[ωB97X-D3(BJ)] gas-phase formation of Ta(NH₂NH)(CH₃)₃Cl and HCl from Ta(CH₃)₃Cl₂ and N₂H₄ by protonolysis: Ta-N distance (new bond in the first product) = 1.97 Å, Ta-N Mayer bond order (new bond in the first product) = 1.47, Hirshfeld charge on the Ta in the first product = 0.64 e, H-Cl distance (new bond in the second product) = 1.28 Å, H-Cl Mayer bond order (new bond in the second product) = 0.99
[ωB97X-D3(BJ)] transition state of the gas-phase ligand exchange Ta((CH3)3CN)(N(CH3)2)3 + SiH2I2 → Ta((CH3)3CN)(N(CH3)2)2I + SiH2IN(CH3)2, step 2 of 2 along the singlet reaction coordinate: Ta-N distance (bond that the reaction breaks) = 2.32 Å, Ta-N Mayer bond order (bond that the reaction breaks) = 0.37, Si-I distance (bond that the reaction breaks) = 2.69 Å, Si-I Mayer bond order (bond that the reaction breaks) = 0.65, Ta-I distance (bond that the reaction forms) = 2.87 Å, Ta-I Mayer bond order (bond that the reaction forms) = 0.56
[ωB97X-D3(BJ)] product-side complex of the gas-phase silylation Ta(N(CH₃)₂)5 + SiH₂Cl₂ = Ta(N(CH₃)₂)4(SiHCl₂) + HN(CH₃)₂, spin-zero state: Ta-N distance (bond that the reaction breaks) = 2.45 Å, Ta-N Mayer bond order (bond that the reaction breaks) = 0.31, H-Si distance (bond that the reaction breaks) = 2.73 Å, H-Si Mayer bond order (bond that the reaction breaks) = 0.00, Ta-Si distance (bond that the reaction forms) = 2.77 Å, Ta-Si Mayer bond order (bond that the reaction forms) = 0.80